Simulation summary

Formula; System; Theory; Remark; Position of the 5th of 5 absorption peaks at the O K edge [eV]
InGaZnO4 (amorphous); O atom (neighbours Zn at 1.98 Å (which has 4 O), In at 2.09 Å (5 O), In at 2.16 Å (5 O), In at 2.16 Å (5 O)), defect-free, quenched sample 1, 1 eV broadening, energy scale calibrated to ZnO's measured peak; LAK with a full core hole on r²SCAN geometries; "such values missed their lab check; a learned potential made the glass"; 547.4